{"formula": "Al2O3", "sg": "P63/mmc", "experiment": "Al2O3 (R-3c): transverse speed of sound 6200 m/s (ceramic, 293 K, 99.8% Al2O3, 0.2% MgO, 96% dense); Al2O3 (phase not stated): Poisson's ratio 0.22 (ceramic, 99.5% pure), longitudinal speed of sound 10.84 km/s (293 K); Al2O3 (α-Al2O3, R-3c): Debye temperature 1024.8 K (300 K, from elastic constants, Hill average of single-crystal constants, ultrasonic pulse)", "xc": "HSE", "elastic stiffness c33 [GPa]": 415.0, "elastic stiffness c44 [GPa]": 152.0, "νH": 0.276, "longitudinal wave velocity of the polycrystalline aggregate [km/s]": 10.33, "isotropic aggregate VS [km/s]": 5.750, "Debye temperature ΘD from the average sound velocity [K]": 916.6}
{"formula": "tetragonal In8P7Sb", "sg": "P-4m2", "case": "same cell size and shape as In8As7Sb", "xc": "r²SCAN", "elastic stiffness c33 [GPa]": 69.95, "elastic stiffness c44 [GPa]": 37.97, "νH": 0.204, "longitudinal wave velocity of the polycrystalline aggregate [km/s]": 4.285, "isotropic aggregate VS [km/s]": 2.612, "Debye temperature ΘD from the average sound velocity [K]": 278.6}
{"formula": "hexagonal Cr2NZn", "sg": "P63/mmc", "xc": "GGA-PBEsol", "elastic stiffness c33 [GPa]": 343.0, "elastic stiffness c44 [GPa]": 122.3, "νH": 0.250, "longitudinal wave velocity of the polycrystalline aggregate [km/s]": 6.498, "isotropic aggregate VS [km/s]": 3.751, "Debye temperature ΘD from the average sound velocity [K]": 566.5}
{"formula": "hexagonal Cs4K2PSb", "sg": "P-6m2", "xc": "GGA-PBEsol", "elastic stiffness c33 [GPa]": 23.22, "elastic stiffness c44 [GPa]": 5.26, "νH": 0.291, "longitudinal wave velocity of the polycrystalline aggregate [km/s]": 2.362, "isotropic aggregate VS [km/s]": 1.282, "Debye temperature ΘD from the average sound velocity [K]": 120.2}
{"formula": "SrSi4O9", "sg": "P-6c2", "case": "on the lattice of BaSi4O9", "xc": "r²SCAN", "elastic stiffness c33 [GPa]": 303.8, "elastic stiffness c44 [GPa]": 63.98, "νH": 0.258, "longitudinal wave velocity of the polycrystalline aggregate [km/s]": 8.306, "isotropic aggregate VS [km/s]": 4.744, "Debye temperature ΘD from the average sound velocity [K]": 679.8}
{"formula": "tetragonal AuCaMgSi2", "sg": "I-4m2", "case": "same cell size and shape as SrMgAuSi2", "xc": "GGA-PBEsol", "elastic stiffness c33 [GPa]": 142.2, "elastic stiffness c44 [GPa]": 45.94, "νH": 0.240, "longitudinal wave velocity of the polycrystalline aggregate [km/s]": 4.701, "isotropic aggregate VS [km/s]": 2.751, "Debye temperature ΘD from the average sound velocity [K]": 334.1}
{"formula": "Zr2Sn", "sg": "P4/nmm", "xc": "GGA-PBEsol", "elastic stiffness c33 [GPa]": 216.5, "elastic stiffness c44 [GPa]": 46.53, "νH": 0.361}
{"formula": "tetragonal Cs2I5In", "sg": "P4/mmm", "xc": "LDA", "elastic stiffness c33 [GPa]": 38.83, "elastic stiffness c44 [GPa]": 2.36, "νH": 0.364, "longitudinal wave velocity of the polycrystalline aggregate [km/s]": 2.042, "isotropic aggregate VS [km/s]": 0.945, "Debye temperature ΘD from the average sound velocity [K]": 88.19}
{"formula": "NaScAg2Cl6", "sg": "R3", "case": "at 6 GPa", "xc": "GGA-PBEsol", "elastic stiffness c33 [GPa]": 60.57, "elastic stiffness c44 [GPa]": 12.52, "νH": 0.438, "longitudinal wave velocity of the polycrystalline aggregate [km/s]": 4.254, "isotropic aggregate VS [km/s]": 1.411, "Debye temperature ΘD from the average sound velocity [K]": 174.9}
{"formula": "tetragonal CdGe2MgRh8Zn4", "sg": "I4/mmm", "xc": "r²SCAN", "elastic stiffness c33 [GPa]": 256.8, "elastic stiffness c44 [GPa]": 98.73, "νH": 0.302, "longitudinal wave velocity of the polycrystalline aggregate [km/s]": 5.396, "isotropic aggregate VS [km/s]": 2.872, "Debye temperature ΘD from the average sound velocity [K]": 397.6}
{"formula": "tetragonal Al4Ca2Ga3Li", "sg": "P-4m2", "case": "same cell size and shape as Ca2CuGa3Al4", "xc": "HSE", "elastic stiffness c33 [GPa]": 146.0, "elastic stiffness c44 [GPa]": 47.41, "νH": 0.219, "longitudinal wave velocity of the polycrystalline aggregate [km/s]": 6.000, "isotropic aggregate VS [km/s]": 3.598, "Debye temperature ΘD from the average sound velocity [K]": 440.0}
{"formula": "rhombohedral Bi2MgSn2", "sg": "R-3m", "xc": "GGA-PBEsol", "elastic stiffness c33 [GPa]": 51.82, "elastic stiffness c44 [GPa]": 27.56, "νH": 0.308, "longitudinal wave velocity of the polycrystalline aggregate [km/s]": 2.993, "isotropic aggregate VS [km/s]": 1.576, "Debye temperature ΘD from the average sound velocity [K]": 170.2}
{"formula": "rhombohedral AcHO", "sg": "R-3m", "xc": "GGA-PBEsol", "elastic stiffness c33 [GPa]": 123.7, "elastic stiffness c44 [GPa]": 34.30, "νH": 0.286, "longitudinal wave velocity of the polycrystalline aggregate [km/s]": 4.167, "isotropic aggregate VS [km/s]": 2.280, "Debye temperature ΘD from the average sound velocity [K]": 293.4}
{"formula": "tetragonal CuHfZr2", "sg": "P4/mmm", "xc": "GGA-PBEsol", "elastic stiffness c33 [GPa]": 153.0, "elastic stiffness c44 [GPa]": 66.40, "νH": 0.316, "longitudinal wave velocity of the polycrystalline aggregate [km/s]": 4.449, "isotropic aggregate VS [km/s]": 2.308, "Debye temperature ΘD from the average sound velocity [K]": 286.6}
{"formula": "HfCuSi2", "sg": "P4/nmm", "xc": "GGA-PBEsol", "elastic stiffness c33 [GPa]": 207.0, "elastic stiffness c44 [GPa]": 122.3, "νH": 0.229, "longitudinal wave velocity of the polycrystalline aggregate [km/s]": 5.740, "isotropic aggregate VS [km/s]": 3.404, "Debye temperature ΘD from the average sound velocity [K]": 457.3}
{"formula": "trigonal As3Ga2In2Sb", "sg": "P3m1", "xc": "r²SCAN", "elastic stiffness c33 [GPa]": 127.4, "elastic stiffness c44 [GPa]": 26.86, "νH": 0.266, "calculated Vickers hardness (empirical relation) [GPa]": 4.901, "longitudinal wave velocity of the polycrystalline aggregate [km/s]": 4.315, "isotropic aggregate VS [km/s]": 2.437}
{"formula": "tetragonal B2PbSe4", "sg": "I422", "xc": "WC", "elastic stiffness c33 [GPa]": 134.6}
{"formula": "tetragonal PdTa6W", "sg": "I4/mmm", "xc": "GGA-PBEsol", "elastic stiffness c33 [GPa]": 297.4, "elastic stiffness c44 [GPa]": 108.1, "νH": 0.330, "longitudinal wave velocity of the polycrystalline aggregate [km/s]": 4.524, "isotropic aggregate VS [km/s]": 2.281, "Debye temperature ΘD from the average sound velocity [K]": 296.2}
{"formula": "Sc4RuCo", "sg": "I422", "case": "at 4 GPa", "xc": "HSEsol", "elastic stiffness c33 [GPa]": 223.7, "elastic stiffness c44 [GPa]": 3.42, "νH": 0.415, "longitudinal wave velocity of the polycrystalline aggregate [km/s]": 5.270, "isotropic aggregate VS [km/s]": 2.004, "Debye temperature ΘD from the average sound velocity [K]": 258.2}
{"formula": "trigonal BiHSrZn", "sg": "P3m1", "xc": "GGA-PBEsol", "elastic stiffness c33 [GPa]": 55.51, "elastic stiffness c44 [GPa]": 30.36, "νH": 0.223, "longitudinal wave velocity of the polycrystalline aggregate [km/s]": 3.447, "isotropic aggregate VS [km/s]": 2.057, "Debye temperature ΘD from the average sound velocity [K]": 242.8}
{"formula": "hexagonal STeY2", "sg": "P63/mmc", "xc": "HSE03", "elastic stiffness c33 [GPa]": 138.2, "elastic stiffness c44 [GPa]": 69.07, "νH": 0.257, "longitudinal wave velocity of the polycrystalline aggregate [km/s]": 5.004, "isotropic aggregate VS [km/s]": 2.861, "Debye temperature ΘD from the average sound velocity [K]": 325.4}
{"formula": "tetragonal AuLa2LiO2Se2", "sg": "P-4m2", "xc": "PBEsol+D3", "elastic stiffness c33 [GPa]": 104.2, "elastic stiffness c44 [GPa]": 34.12, "νH": 0.301, "longitudinal wave velocity of the polycrystalline aggregate [km/s]": 4.218, "isotropic aggregate VS [km/s]": 2.250, "Debye temperature ΘD from the average sound velocity [K]": 283.3}
{"formula": "tetragonal AlB2InN4", "sg": "I-42m", "xc": "GGA-PBEsol", "elastic stiffness c33 [GPa]": 454.7, "elastic stiffness c44 [GPa]": 158.4, "νH": 0.254, "calculated Vickers hardness (empirical relation) [GPa]": 21.43, "longitudinal wave velocity of the polycrystalline aggregate [km/s]": 9.207, "isotropic aggregate VS [km/s]": 5.286}
{"formula": "hexagonal BiPbRb", "sg": "P63mc", "xc": "GGA-PBEsol", "elastic stiffness c33 [GPa]": 25.43, "elastic stiffness c44 [GPa]": 11.52, "νH": 0.281, "longitudinal wave velocity of the polycrystalline aggregate [km/s]": 2.172, "isotropic aggregate VS [km/s]": 1.198, "Debye temperature ΘD from the average sound velocity [K]": 115.0}